formula  symmetry  method  result
6R-TaS2  -  r2SCAN+rVV10  width of the energy window where the principal components of Re ε differ in sign 0.60 eV; b* value 2; lowest plasma energy ħω_p over all polarisations 0.48 eV; Ep,mid/Ep,max of the three principal plasma energies 0.95; luminous transmittance in daylight (10 nm film) 65 %; reflectance difference between polarizations at 633 nm 11 points
L21 TmPd2Sn  -  r²SCAN  width of the energy window where the principal components of Re ε differ in sign 0.00 eV; CIE 1976 a,b chroma 28; L* 80; redness (a*) -8; b* value 27; lowest plasma energy ħω_p over all polarisations 4.76 eV
monoclinic Sc2Ti2N3 (scandium titanium nitride)  C2/m, #12  r²SCAN  width of the energy window where the principal components of Re ε differ in sign 0.00 eV; CIE 1976 a,b chroma 7; L* 74; redness (a*) -5; b* value 5; lowest plasma energy ħω_p over all polarisations 2.19 eV
trigonal In2AlO2 (indium aluminum oxide)  P-3m1, #164  r²SCAN  width of the energy window where the principal components of Re ε differ in sign 2.07 eV; CIE 1976 a,b chroma 1; L* 86; redness (a*) -1; b* value 0.0; lowest plasma energy ħω_p over all polarisations 2.53 eV